First-principles data

At the r2SCAN level, tetragonal La3Nb2N6 in I4/mmm shows a net moment of 0.0 μB per atom. At the AMSET (r2SCAN's bands fitted to HSE06's, with spin-orbit coupling) level, tetragonal MgZnO2 in I41/amd (temperature: 300, bands: hse06, carriers: holes, doping: 19) shows a Seebeck coefficient with 10¹⁹ holes per cm³ at 300 K by AMSET of 424 μV/K, a peak power factor with holes at 300 K by AMSET of 44.8 μW/(cm K²) and a peak figure of merit with holes at 300 K for an assumed lattice of 1.01. At the DD-RSH-CAM with spin-orbit coupling level, rhombohedral BaSrTi2O6 in R3m shows a calculated band gap of 4.7 eV. In experiments on Ba0.5Sr0.5TiO3 (alloy, Pm-3m), the optical gap is 3.2 eV (film, spin-coated at 8000 rpm on Si, annealed at 850 C, Tauc plot from reflectance). According to r2SCAN+rVV10, orthorhombic Tl2Se2S in Cmc21 (remark: without LO-TO splitting) has a top optical phonon of 345 cm⁻¹. According to r2SCAN+rVV10, tetragonal InI2F in I4/m has a field gradient Vzz at I of 74.26 10²¹ V/m², an asymmetry η of the gradient at I of 0.02 and a frequency of ¹²⁷I's highest NQR line of 370.6 MHz. At the r2SCAN level, Cd6Ti6TeO20 in P1 shows a density of 6.15 g/cm³, an energy above competing phases of 59 meV/atom and a cohesive energy of 5.20 eV/atom. At the r2SCAN level, monoclinic KSnBr2F in P21 shows an energy of formation of -1.7 eV per atom. According to r2SCAN+D4, ThNBr in P4/nmm has a net moment of 0.0 μB per atom. According to r2SCAN+rVV10, rhombohedral BaSn2P2 in R-3m has a net moment of 0.0 μB per atom. At the perturbation theory (r2SCAN) level, kesterite Cu2ZnSiS4 in I-4 (temperature: 300, bands: hse06, carriers: holes, doping: 19) shows an electronic permittivity, as AMSET was given it of 6.8. At the r2SCAN+rVV10 level, triclinic BeP2O6 in P1 shows a density of 2.33 g/cm³ and a cohesive energy of 5.62 eV/atom. At the HSE06 level, rhombohedral Bi2SnSe4 in R3m shows a calculated band gap of 0.2 eV. At the r2SCAN+D4 level, monoclinic MoO3·H2O in C2 shows a density of 3.64 g/cm³ and an energy above competing phases of 13 meV/atom. In experiments on H2MoO4 (phase not stated), the density is 3.112 g/cm³. According to HSE06, orthorhombic CaZn2O3 in Cmc21 has a volume of 13 Å³ per atom. According to rev-vdW-DF2, orthorhombic PbIBr in Pmn21 has a volume of 37 Å³ per atom. At the r2SCAN level, cubic VSi in P213 shows a net moment of 0.0 μB per atom.